Computed values

orthorhombic perovskite MgTiO3 | DFT (r2SCAN) | hole mass (along b): 0.44 m_e | hole mass (along c): 2.1 m_e | hole mass (along a): 4.5 m_e
monoclinic F8 Hg2 K1 Rh1 in P2/m, monoclinic | DFT (r2SCAN) | hole mass (at 13° from [10−1]): 5.8 m_e | hole mass (along [101]): 12 m_e | hole mass (along b): 29 m_e